Simulation summary

At the transition-state theory on rev-vdW-DF2//r²SCAN+rVV10 level, (benzene)(1,3-cyclohexadiene)ruthenium adsorbed on a full inhibitor layer of (dimethylamino)trimethylsilane (bound by SiMe3(NMe2) + H* → SiC3H9* + C2H7N; 2.8 per nm²), less one molecule per cell, on a-SiO$_{2}$ with an OH site density of 4.1 sites/nm² (1.45 nm² cell, gas at 10 Pa) (remark: not checked against measurements; one patch of a glass that a learned potential made; the slab has a lower form; with estimated vibrations) shows a log10 of the equilibrium fractional coverage of the molecular (non-dissociated) precursor state at 250 °C, ignoring its reactions of -9.2.
At the transition-state theory on r²SCAN+rVV10 level, Mo(C6H6)2 adsorbed on a full inhibitor layer of aniline (bound by aniline → C6H6N* + ½ H2; 2.6 per nm²) on bare Mo(110) (1.54 nm² cell, gas at 10 Pa) (remark: not checked against measurements; a structure isn't fully relaxed; with estimated vibrations) shows a log10 of the equilibrium fractional coverage of the molecular (non-dissociated) precursor state at 250 °C, ignoring its reactions of -7.1.
At the transition-state theory on rev-vdW-DF2//r²SCAN+rVV10 level, HfCl4 adsorbed on a full inhibitor layer of thiophene (bound by thiophene → C4H4S*; 2.5 per nm²), less one molecule per cell, on Ru(0001) (clean surface) (1.57 nm² cell, gas at 10 Pa) (remark: not checked against measurements; with estimated vibrations) shows a log10 of the equilibrium fractional coverage of the molecular (non-dissociated) precursor state at 250 °C, ignoring its reactions of -0.5.
At the transition-state theory on ωB97M-V//r²SCAN+rVV10 level, pentanenitrile adsorbed on a-HfO$_{2}$ with an OH site density of 6.7 sites/nm² (1.19 nm² cell, gas at 10 Pa) (remark: not checked against measurements; one patch of a glass that a learned potential made) shows a log10 of the equilibrium fractional coverage of the molecular (non-dissociated) precursor state at 250 °C, ignoring its reactions of -2.6.
At the transition-state theory on optB88-vdW//r²SCAN+rVV10 level, bis(tert-butylimido)bis(dimethylamido)molybdenum adsorbed on a full inhibitor layer of trimethoxy(propyl)silane (bound by Si(nPr)(OMe)3 → SiC5H13O2* + CH2O* + ½ H2; 2.0 per nm²), less one molecule per cell, on W(110) (clean surface) (1.48 nm² cell, gas at 10 Pa) (remark: not checked against measurements; the reference layer relaxed to a lower form; with estimated vibrations) shows a log10 of the equilibrium fractional coverage of the molecular (non-dissociated) precursor state at 250 °C, ignoring its reactions of -2.8.
According to transition-state theory on optB88-vdW//r²SCAN+rVV10, (2,4-dimethylpentadienyl)(ethylcyclopentadienyl)ruthenium adsorbed on β-Si$_{3}$N$_{4}$(0001) surface terminated with 6.0 OH nm⁻² and 6.0 NH nm⁻² (1.50 nm² cell, gas at 10 Pa) (remark: not checked against measurements; the slab has a lower form) has a log10 of the equilibrium fractional coverage of the molecular (non-dissociated) precursor state at 250 °C, ignoring its reactions of -4.1.
According to transition-state theory on HSE06-D3(BJ)//r²SCAN+rVV10, tetrakis(dimethylamido)titanium adsorbed on a full inhibitor layer of (dimethylamino)trimethylsilane (bound by SiMe3(NMe2) + H* → SiC3H9* + C2H7N; 3.4 per nm²) on a-TiO$_{2}$ with an OH site density of 4.1 sites/nm² (1.46 nm² cell, gas at 10 Pa) (remark: not checked against measurements; one patch of a glass that a learned potential made; with estimated vibrations) has a log10 of the equilibrium fractional coverage of the molecular (non-dissociated) precursor state at 250 °C, ignoring its reactions of -8.9.
According to transition-state theory on r²SCAN+rVV10, HfCl4 adsorbed on Cu(110) (clean surface) (1.08 nm² cell, gas at 10 Pa) has a log10 of the equilibrium fractional coverage of the molecular (non-dissociated) precursor state at 250 °C, ignoring its reactions of 0.0.
At the transition-state theory on rev-vdW-DF2//r²SCAN+rVV10 level, TiCl4 adsorbed on a full inhibitor layer of butanethiol (bound by BuSH → C4H9S* + ½ H2; 5.6 per nm²), less one molecule per cell, on clean TiN(100) (1.78 nm² cell, gas at 10 Pa) (remark: not checked against measurements; its electronic state is in doubt; the reference layer relaxed to a lower form; with estimated vibrations) shows a log10 of the equilibrium fractional coverage of the molecular (non-dissociated) precursor state at 250 °C, ignoring its reactions of -9.1.
According to transition-state theory on ωB97M-V//r²SCAN+rVV10, (cyclopentadienyl)indium adsorbed on amorphous Al2O3 with 7.2 OH per nm² (1.11 nm² cell, gas at 10 Pa) (remark: not checked against measurements; one patch of a glass that a learned potential made; the adsorbed molecule has a nearly broken bond; the slab has a lower form) has a log10 of the equilibrium fractional coverage of the molecular (non-dissociated) precursor state at 250 °C, ignoring its reactions of -3.7.